Task: estimate the PBEsol on HSE06 geometries result for Fᵢ–V_Ge in diamond-cubic Ge (space group Fd3̄m, No. 227) (at the measured lattice, charge 0, spin 1/2, about Cs symmetry, nucleus: Ge with 4 Ge at 2.44 to 2.46 Å, 4.03 Å from the atom with the most spin, mean of 2 alike) (remark: sensitive to the k-mesh; the isotropic part lacks core polarization).
Answer: isotropic component of the germanium-73 hyperfine tensor -17.1 MHz and uniaxial part (A∥ − A_iso)/2 of the Ge-73 hyperfine tensor -1.47 MHz

Q: What does PBEsol on HSE06 geometries give for the point defect Fe_Ge in tetragonal GeO₂ (charge -1, spin 5/2, about D2h symmetry, nucleus: Ge with 6 O at 1.85 to 1.93 Å, 3.42 Å from the atom with the most spin, mean of 4 alike) (remark: the isotropic part lacks core polarization)?
A: The isotropic component of the germanium-73 hyperfine tensor is -1.34 MHz and the uniaxial part (A∥ − A_iso)/2 of the Ge-73 hyperfine tensor is -0.10 MHz.

Q: What does HSE give for interstitial vanadium (V, which isn't a vacancy) in zinc-blende SiGe (space group F-43m) (an ordered alloy, charge +1, spin 2, about Td symmetry, nucleus: Ge with 4 Si at 2.38 to 2.40 Å, 4.89 Å from the atom with the most spin, mean of 4 alike) (remark: the ground state is unsure; a mean over unlike nuclei or directions; the isotropic part lacks core polarization)?
A: The isotropic component of the germanium-73 hyperfine tensor is -3.16 MHz and the uniaxial part (A∥ − A_iso)/2 of the Ge-73 hyperfine tensor is -0.10 MHz.